First-principles data

Crystal; Case; Theory; Remark; Vertical emission energy if radiative (electron capture at charge +1) [eV]; Vertical photoionization energy (electron release from charge 0) [eV]
monoclinic HfO2; arsenic substitutional on hafnium, N↑ − N↓ equivalent to 0 μB at q = +1 and 1 μB at q = 0; r2SCAN meta-GGA; "one charge is never the lowest (negative U); such energies were too low in their lab check"; 0.63; 4.39